DFT results

| Crystal | Symmetry | System | Theory | Result |
|---|---|---|---|---|
| RhCoNi2Pt2 | Cm, No. 8 | - | DFT-HSE06 | total magnetic moment per atom 0.97 Bohr magnetons per atom |
| Y6NiGe2 | P-62m | - | DFT-PBEsol | mean atomic volume 24.0 Å3/atom |
| Zn2OS | I-42d, No. 122 | - | PET-MAD-S 1.6 (machine-learned potential) | mean atomic volume 15.2 Å3/atom |
| Hf2Ru | I4/mmm, No. 139 | fixed Nb2Ru cell | PBEsol+DMFT | largest local d moment surviving at long times in the paramagnet 0.074 Bohr magnetons; maximum equal-time d-shell moment 1.456 Bohr magnetons; mass enhancement m*/m 1.039 |